{"compound": "corundum-type In2O3", "space_group": "R-3c", "system": "(0001) surface, 7.4 Å film", "method": "rev-vdW-DF2", "valence band maximum below the vacuum level [eV]": 6.83, "experiment": "In2O3 (Ia-3): ionisation energy 8.15 eV"}
{"compound": "monoclinic ordered InSe0.5S0.5", "space_group": "Pm, #6", "system": "two-dimensional structure, thickness 1 layer", "method": "SCAN", "valence band maximum below the vacuum level [eV]": 6.38}
{"compound": "KNaTe", "space_group": "Pnma", "system": "(001) surface, 14.1 Å film", "method": "DFT-PBE", "valence band maximum below the vacuum level [eV]": 3.55}
{"compound": "HfZrS2Se2", "system": "sheet", "method": "HSEsol", "valence band maximum below the vacuum level [eV]": 6.26}
{"compound": "Sc2GaN3", "space_group": "Immm", "system": "(010) surface, 4.5 Å film", "method": "DFT-PBE", "valence band maximum below the vacuum level [eV]": 4.04}
{"compound": "monoclinic ordered Ge0.5Si0.5O2", "space_group": "P2_1, #4", "system": "(001) facet, 21.1-Å-thick slab", "method": "DFT-PBEsol", "valence band maximum below the vacuum level [eV]": 8.06}
{"compound": "WSSe", "space_group": "Cm", "system": "sheet, 1 layer", "method": "vdW-DF-cx", "remark": "doubtful", "valence band maximum below the vacuum level [eV]": 5.89}
{"compound": "trigonal SnGe2Se3", "space_group": "P3m1, #156", "system": "(11-20) facet, 6.0-Å-thick slab", "method": "DFT-PBE", "valence band maximum below the vacuum level [eV]": 4.53}
{"compound": "wurtzite InSb", "system": "(10-10) facet, 8.1-Å-thick slab", "method": "WC", "valence band maximum below the vacuum level [eV]": 4.57, "experiment": "InSb (F-43m): ionisation energy 4.77 eV"}
{"compound": "hexagonal ordered Si0.5Ge0.5", "space_group": "P6_3mc, #186", "system": "(10-10) facet, film thickness: 6.8 Å, termination: H", "method": "HSE06@PBE", "valence band maximum below the vacuum level [eV]": 4.89}
{"compound": "quartz (SiO2)", "space_group": "P3_221, #154", "system": "(0001) facet, 9.1-Å-thick slab", "method": "TPSS", "valence band maximum below the vacuum level [eV]": 8.41, "experiment": "SiO2 (amorphous): ionisation energy 9.4 eV"}
{"compound": "SiAs", "system": "two-dimensional structure", "method": "DFT (LDA)", "valence band maximum below the vacuum level [eV]": 5.52}